First-principles data

HSE06 run on SrGeF6 [Fm-3m], (110) surface, 11.9 Å film finished: computed E_gap = 7.06 eV
r2SCAN run on AgCuAl [I4mm], (100) surface, 6.3 Å film finished: density of electronic states g(E) within roughly 0.2 eV on either side of the Fermi level = 0.383 states/eV per atom
HSE06 run on YCu3Al2 [P6/mmm], neutral Y-on-Al antisite, 54-atom cell finished: density of electronic states g(E) within roughly 0.4 eV on either side of the Fermi level = 0.348 states/eV per atom
PBEsol run on V₃C (100) [Pmmn], 10.4 Å film finished: WF = 4.71 eV
BEEF-vdW run on HfFe6Ga6 [Immm], neutral Ga vacancy (site 2 of 3), 26-atom cell, from the pure elements (remark: doubtful: it includes the strain energy of another functional's geometry) finished: E_form = 2.34 eV
PBEsol run on Co₂Ti₃ [P4/mmm] finished: bulk modulus K = 159 GPa
OFR2 run on SnCuPd₂ [P4/mmm], neutral tin-on-palladium antisite, 32-atom cell finished: density of electronic states g(E) within roughly 0.4 eV on either side of the Fermi level = 0.439 states/eV per atom
WC run on TaYGe [I4/mmm], neutral germanium-on-tantalum antisite, 30-atom cell finished: density of electronic states g(E) within roughly 0.4 eV on either side of the Fermi level = 0.823 states/eV per atom
HSE06+D3 run on N₂S₃Cl₂ [P2₁], isolated sheet, 3 layers finished: cleaving energy = 0.20 J m⁻²
HSE06 run on Y4TeSe2 [R-3m], neutral Se vacancy, 28-atom cell, from the pure elements (remark: doubtful: it includes the strain energy of another functional's geometry) finished: E_form = 4.45 eV
LDA run on V₂AlTiC₄ [C2/m] (remark: doubtful: it includes the strain energy of another functional's geometry) finished: formation energy from the elements = -0.42 eV atom⁻¹
r2SCAN+SOC run on 9R-BaRuO3 [R-3m], Y substituting for Ru (site 1 of 2), 1 in 6 finished: density of electronic states g(E) within roughly 0.4 eV on either side of the Fermi level = 0.590 states/eV per atom